{"compound": "N_O near the a-SiO₂/a-InGaZnO₄ interface", "system": "3.0 Å into the amorphous InGaZnO4 from interface 1", "method": "DFT-r2SCAN", "remark": "one site in one model; a metastable level in HSE06; the glass itself may hold the carrier; includes a wider rearrangement of the stack; its depth differs with its charge; the same calculation in HSE06 missed its lab check", "transition level above valence band of amorphous InGaZnO4 (+2/+1) [eV]": 0.35, "transition level above valence band of amorphous InGaZnO4 (+1/0) [eV]": 1.41}